DFT results

MnMgS2 in Pm, neutral Cu_i, calculated in a cell of 32 atoms
functional: DFT-LDA
remark: doubtful
total magnetic moment per cell: 0.076 μB
maximum spin magnetic moment on a single atom: 4.234 μB

Au2Pd in I4/mmm
functional: DFT (PBE)
unit cell dimension a: 2.935 Å
length of lattice vector c: 11.85 Å

cotunnite-type CaH2 in Pnma, La_Ca, 1-in-8 replacement
functional: DFT (PBEsol)
energy of substitution: 0.74 eV

TaC, film, in (110) orientation,, ≈10-Å-thick layer
functional: DFT (PBE)
workfunction: 3.97 eV

SnSrO2, 2D form
functional: DFT (PBE)
remark: doubtful
ionization potential (IP): 1.21 eV

rock-salt ScN in Fm-3m, (001) surface, 11.3 Å thick film
functional: DFT (PBE)
⟨dNN⟩: 2.204 Å
film thickness measured between the outermost atomic centers: 8.919 Å
smallest interatomic separation: 2.182 Å

CdZn4Se5 in I-4m2, (100) surface, 8.1 Å film
functional: Stillinger-Weber (force field)
γ_surf: 0.90 J m-2

SnGeTe2 in P4/mmm, neutral Sn vacancy, 32-atom cell
functional: r2SCAN meta-GGA
theoretical gap between the highest occupied and lowest unoccupied levels: 0.000 eV

HfSeTe in P3m1, neutral Se_Te, 27-atom supercell, elemental reference states
functional: r2SCAN+D3(BJ)
formation enthalpy: -0.85 eV

In3Ag3Mg2 in P-6m2
functional: DFT (PBEsol)
remark: doubtful
DOS near EF (about ±0.4 eV): 0.338 states/eV per atom

TaTiSi2 in Cmmm
functional: DFT (PBEsol)
DOS near EF (about ±0.4 eV): 0.540 states/eV per atom

Ga3AlAg4O8 in R-3m
functional: SevenNet-l3i5 (machine-learned potential)
VRH shear modulus G: 46.00 GPa
Hill-averaged Young's modulus: 124.6 GPa
elastic stiffness coefficient c11: 221.2 GPa
elastic stiffness coefficient c12: 77.70 GPa
elastic stiffness coefficient c13: 81.42 GPa
elastic stiffness coefficient c33: 401.4 GPa

Zr2HfN3 in I4/mmm, (001) surface, 20.4 Å thick film
functional: DFT (PBEsol)
⟨dNN⟩: 2.232 Å
film thickness measured between the outermost atomic centers: 18.20 Å
smallest interatomic separation: 2.157 Å

β-Sn in I4_1/amd
functional: DFT-LDA
DOS near EF (about ±0.2 eV): 0.446 states/eV per atom
average Fermi velocity: 13.28 10⁵ m/s

PbZnO2 in P4/nmm, Al substituting for Zn, under +2% of biaxial strain in the (001) plane (on the ordered crystal's own axes), 25% Al
functional: DFT (PBEsol)
unit cell dimension a: 4.060 Å
length of lattice vector c: 8.845 Å
average of the 4 shortest interatomic distances from the doping site: 1.891 Å
change in cell volume per atom: 1.222 %

ordered MoSe1.25S0.75 in Cm, 2D form, layer count 2
functional: DFT-LDA
remark: doubtful
ionization potential (IP): 5.31 eV